DFT results

When nickelphosphide (trinickel phosphide) is calculated with r²SCAN, the average linear thermal expansion coefficient at 1000 K is 13.2 ppm/K and the average linear thermal expansion coefficient at 1300 K is 13.4 ppm/K.

When CsSrTaS$_4$ [P2$_1$/m] is calculated with r2SCAN+rVV10 (remark: has imaginary modes; without LO-TO splitting), the ω$_{max}$(Γ) is 452 cm-1.